{"compound": "tetragonal SnO2(101)/hexagonal MoSe2(0001) heterostructure", "method": "r²SCAN+rVV10 with HSE06 band edges", "valence band lineup (SnO2 measured from MoSe2) [eV]": -2.42, "conduction band lineup (SnO2 measured from MoSe2) [eV]": -0.969}
{"compound": "Fm-3m CdF2(110) on I-42d CuInS2(110)", "method": "r²SCAN+rVV10 with HSE06 band edges", "valence band lineup (CdF2 measured from CuInS2) [eV]": -4.04, "conduction band lineup (CdF2 measured from CuInS2) [eV]": -0.00444}
{"compound": "rhombohedral GaF3(10-11)/rhombohedral Ga2O3(10-11) heterostructure, coincidence cell 3", "method": "r²SCAN+rVV10 with HSE06 band edges", "valence band lineup (GaF3 measured from Ga2O3) [eV]": -2.73, "conduction band lineup (GaF3 measured from Ga2O3) [eV]": 0.396}
{"compound": "cubic CsF(100)/tetragonal Ba2CaWO6(110) heterostructure", "method": "r²SCAN+rVV10 with HSE06 band edges", "valence band lineup (CsF measured from Ba2CaWO6) [eV]": -1.79, "conduction band lineup (CsF measured from Ba2CaWO6) [eV]": 1.31}
{"compound": "cubic CeO2(111)/rhombohedral Bi2Te3(0001) heterostructure", "method": "r²SCAN+rVV10 with HSE06 band edges", "valence band lineup (CeO2 measured from Bi2Te3) [eV]": -1.90, "conduction band lineup (CeO2 measured from Bi2Te3) [eV]": 1.32}
{"compound": "rhombohedral Al2O3(0001)/rhombohedral BaSiF6(11-20) heterostructure", "method": "r²SCAN+rVV10 with HSE06 band edges", "valence band lineup (Al2O3 measured from BaSiF6) [eV]": 1.83, "conduction band lineup (Al2O3 measured from BaSiF6) [eV]": -0.287}
{"compound": "tetragonal MgF2(110)/hexagonal InGaO3(0001) heterostructure", "method": "r²SCAN+rVV10 with HSE06 band edges", "valence band lineup (MgF2 measured from InGaO3) [eV]": -2.16, "conduction band lineup (MgF2 measured from InGaO3) [eV]": 4.18}
{"compound": "Fm-3m CaTe(100) on Pna21 CdP2(010)", "method": "r²SCAN+rVV10 with HSE06 band edges", "valence band lineup (CaTe measured from CdP2) [eV]": -0.770, "conduction band lineup (CaTe measured from CdP2) [eV]": -0.863}
{"compound": "hexagonal GaS(0001)/rhombohedral Bi2Te2S(0001) heterostructure", "method": "r²SCAN+rVV10 with HSE06 band edges", "valence band lineup (GaS measured from Bi2Te2S) [eV]": -0.783, "conduction band lineup (GaS measured from Bi2Te2S) [eV]": 1.26}
{"compound": "Fm-3m MgO(100) on P-4m2 InGaSb2(100) [zincblende (110)], fit 2", "method": "r²SCAN+rVV10 with HSE06 band edges", "valence band lineup (MgO measured from InGaSb2) [eV]": -1.98, "conduction band lineup (MgO measured from InGaSb2) [eV]": 4.60}
{"compound": "C2/m Sc2Si2O7(010) on P-31m InSiTe3(0001)", "method": "r²SCAN+rVV10 with HSE06 band edges", "valence band lineup (Sc2Si2O7 measured from InSiTe3) [eV]": -1.77, "conduction band lineup (Sc2Si2O7 measured from InSiTe3) [eV]": 3.74}
{"compound": "tetragonal RbAgO(110)/hexagonal BN(0001) heterostructure", "method": "r²SCAN+rVV10 with HSE06 band edges", "valence band lineup (RbAgO measured from BN) [eV]": 2.45, "conduction band lineup (RbAgO measured from BN) [eV]": -0.187}
{"compound": "tetragonal Ba2PbO4(001)/cubic PbS(100) heterostructure", "method": "r²SCAN+rVV10 with HSE06 band edges", "valence band lineup (Ba2PbO4 measured from PbS) [eV]": -2.34, "conduction band lineup (Ba2PbO4 measured from PbS) [eV]": -0.379}
{"compound": "cubic GaSb(110)/hexagonal MoTe2(0001) heterostructure", "method": "r²SCAN+rVV10 with HSE06 band edges", "valence band lineup (GaSb measured from MoTe2) [eV]": 0.518, "conduction band lineup (GaSb measured from MoTe2) [eV]": -0.0764}
{"compound": "rhombohedral Al2O3(0001)/orthorhombic CsO(011) heterostructure", "method": "r²SCAN+rVV10 with HSE06 band edges", "valence band lineup (Al2O3 measured from CsO) [eV]": -2.91, "conduction band lineup (Al2O3 measured from CsO) [eV]": 2.05}
{"compound": "Fm-3m PbF2(110) on P63/mmc AgAlO2(10-10)", "method": "r²SCAN+rVV10 with HSE06 band edges", "valence band lineup (PbF2 measured from AgAlO2) [eV]": -2.15, "conduction band lineup (PbF2 measured from AgAlO2) [eV]": 0.398}
{"compound": "fluorite CaF2(110)/monoclinic Lu2WO6(001) heterostructure", "method": "r²SCAN+rVV10 with HSE06 band edges", "valence band lineup (CaF2 measured from Lu2WO6) [eV]": -2.34, "conduction band lineup (CaF2 measured from Lu2WO6) [eV]": 2.41}
{"compound": "cubic BaF2(111)/ferroelectric orthorhombic ZrO2(100) heterostructure", "method": "r²SCAN+rVV10 with HSE06 band edges", "valence band lineup (BaF2 measured from ZrO2) [eV]": -2.93, "conduction band lineup (BaF2 measured from ZrO2) [eV]": 0.399}
{"compound": "tetragonal LaOF(100)/β-YSF(10-10) heterostructure, coincidence cell 3", "method": "r²SCAN+rVV10 with HSE06 band edges", "valence band lineup (LaOF measured from YSF) [eV]": 0.151, "conduction band lineup (LaOF measured from YSF) [eV]": 3.01}
{"compound": "Fm-3m NaCl(100) on P-4m2 Ga2AsP(001) [zincblende (100)]", "method": "r²SCAN+rVV10 with HSE06 band edges", "valence band lineup (NaCl measured from Ga2AsP) [eV]": -3.67, "conduction band lineup (NaCl measured from Ga2AsP) [eV]": 1.26}
{"compound": "cubic BaO(100)/orthorhombic RbO(011) heterostructure, coincidence cell 2", "method": "r²SCAN+rVV10 with HSE06 band edges", "valence band lineup (BaO measured from RbO) [eV]": -0.899, "conduction band lineup (BaO measured from RbO) [eV]": -1.17}
{"compound": "hexagonal AlN(10-10)/cubic GaN(100) heterostructure, coincidence cell 2", "method": "r²SCAN+rVV10 with HSE06 band edges", "valence band lineup (AlN measured from GaN) [eV]": -0.405, "conduction band lineup (AlN measured from GaN) [eV]": 2.24, "observed": "the interface of AlN with GaN (wurtzite): valence band offset = 0.6 eV (in size, film, GaN grown on AlN, strained); the interface of GaN with AlN: conduction band offset = 2.05 eV (in size, (0001) face)"}
{"compound": "hexagonal AlN(10-10)/zinc-blende ZnTe(100) heterostructure", "method": "r²SCAN+rVV10 with HSE06 band edges", "valence band lineup (AlN measured from ZnTe) [eV]": -2.04, "conduction band lineup (AlN measured from ZnTe) [eV]": 1.57}
{"compound": "corundum-type Mg4Nb2O9(0001)/InSe(0001) [P6_3/mmc] heterostructure", "method": "r²SCAN+rVV10 with HSE06 band edges", "valence band lineup (Mg4Nb2O9 measured from InSe) [eV]": -1.46, "conduction band lineup (Mg4Nb2O9 measured from InSe) [eV]": 2.66}
{"compound": "fluorite CaF2(111)/β-ZrMo2O8(20-1) heterostructure", "method": "r²SCAN+rVV10 with HSE06 band edges", "valence band lineup (CaF2 measured from ZrMo2O8) [eV]": -1.38, "conduction band lineup (CaF2 measured from ZrMo2O8) [eV]": 3.78}
{"compound": "tetragonal TmOI(001)/hexagonal ZnO(11-20) heterostructure", "method": "r²SCAN+rVV10 with HSE06 band edges", "remark": "4f levels left out", "valence band lineup (TmOI measured from ZnO) [eV]": -0.321, "conduction band lineup (TmOI measured from ZnO) [eV]": 1.17}
{"compound": "cubic GaSb(100)/half-Heusler YNiSb(100) heterostructure, coincidence cell 3", "method": "r²SCAN+rVV10 with HSE06 band edges", "valence band lineup (GaSb measured from YNiSb) [eV]": 0.206, "conduction band lineup (GaSb measured from YNiSb) [eV]": 0.419}
{"compound": "tetragonal HfO2(001)/tetragonal Pb2ZrTiO6(110) [perovskite (100)] heterostructure", "method": "r²SCAN+rVV10 with HSE06 band edges", "valence band lineup (HfO2 measured from Pb2ZrTiO6) [eV]": -1.24}
{"compound": "cubic NaBr(100)/monoclinic As2S3(010) heterostructure, coincidence cell 2", "method": "r²SCAN+rVV10 with HSE06 band edges", "valence band lineup (NaBr measured from As2S3) [eV]": -0.656, "conduction band lineup (NaBr measured from As2S3) [eV]": 1.98}
{"compound": "perovskite GdGaO3(100)/c-BN(110) heterostructure", "method": "r²SCAN+rVV10 with HSE06 band edges", "remark": "4f levels left out", "valence band lineup (GdGaO3 measured from BN) [eV]": -2.31, "conduction band lineup (GdGaO3 measured from BN) [eV]": -2.28}
{"compound": "cubic KMgF3(100)/tetragonal Sr2TiO4(001) heterostructure", "method": "r²SCAN+rVV10 with HSE06 band edges", "valence band lineup (KMgF3 measured from Sr2TiO4) [eV]": -3.61, "conduction band lineup (KMgF3 measured from Sr2TiO4) [eV]": 2.65}
{"compound": "cubic KMgF3(100)/rhombohedral Ba3Nb2O8(01-12) heterostructure", "method": "r²SCAN+rVV10 with HSE06 band edges", "valence band lineup (KMgF3 measured from Ba3Nb2O8) [eV]": -2.22, "conduction band lineup (KMgF3 measured from Ba3Nb2O8) [eV]": 1.39}